Calculated properties

amorphous Ga-Zn oxide (Ga:Zn = 1:5), Zn atom (neighbours O at 1.94, 1.98 and 2.03 Å; H at 1.68 Å; nearest metal Zn at 2.90 Å; 1.68 Å from the defect) at an O vacancy holding two H (charge 0; as two H on metals; the missing O was bonded to 4 Zn; nearest metals Zn at 2.0 Å, Zn at 2.1 Å, Zn at 2.4 Å, Zn at 2.8 Å and Zn at 2.9 Å)
functional: HSE06 ΔSCF on r2SCAN geometries
remark: not checked against measurements; a learned potential made the glass; includes a lasting rearrangement of the glass
core-level Zn 2p binding-energy shift (relative to its element's mean in the defect-free film): 0.70 eV

amorphous Ga-Zn oxide (Ga:Zn = 1:1), Zn atom (with a share of the trapped electrons; neighbours O at 1.99, 2.03 and 2.13 Å; nearest metal Zn at 2.63 Å; 1.54 Å from the defect) at an O vacancy (charge 0; the missing O was bonded to 1 Ga and 3 Zn; nearest metals Zn at 1.5 Å, Zn at 1.6 Å, Zn at 1.9 Å, Ga at 1.9 Å and Zn at 3.7 Å)
functional: r2SCAN ΔSCF
remark: not checked against measurements; a learned potential made the glass
core-level Zn 2p binding-energy shift (relative to its element's mean in the defect-free film): 0.48 eV

amorphous indium zinc oxide with an atomic In:Zn ratio of 1:2, Zn atom (neighbours O at 1.88, 1.98 and 2.01 Å; H at 1.68 Å; nearest metal Zn at 2.88 Å; 1.68 Å from the defect) at an O vacancy with two H 4.1 and 4.2 Å away (charge 0; as two H on metals; the missing O was bonded to 4 In; the metals nearest to the vacant site are In at 2.3 Å, In at 2.6 Å, In at 2.6 Å, In at 2.8 Å and Zn at 3.0 Å)
functional: r2SCAN ΔSCF
remark: not checked against measurements; a learned potential made the glass
core-level Zn 2p binding-energy shift (relative to its element's mean in the defect-free film): 0.03 eV

amorphous indium zinc oxide with an atomic In:Zn ratio of 1:3, Zn atom (neighbours O at 1.84, 1.86 and 1.95 Å; nearest metal Zn at 2.91 Å; 2.44 Å from the defect) at interstitial H (charge +1; as a hydroxyl; nearest metals Zn at 2.3 Å, Zn at 2.4 Å, In at 2.6 Å, In at 2.8 Å and In at 2.9 Å)
functional: r2SCAN ΔSCF
remark: not checked against measurements; a learned potential made the glass; without the cell's charged background, about 0.2 eV higher per unit of positive charge
core-level Zn 2p binding-energy shift (relative to its element's mean in the defect-free film): 0.76 eV